When CuZn<sub>3</sub> in P6<sub>3</sub>/mmc is calculated with GGA-PBEsol, the ratio of the highest to the lowest resistivity by direction is 1.05, the phonon-limited resistivity at 300 K along the best direction is 3.49 μΩ cm, the resistivity at 300 K of a square wire 8 nm wide is 11.3 μΩ cm, the Drude lifetime of the electrons at 300 K is 16.1 fs, the plasma energy in PBEsol is 9.20 eV and the phonon-limited resistivity at 77 K by Ziman's formula is 0.60 μΩ cm.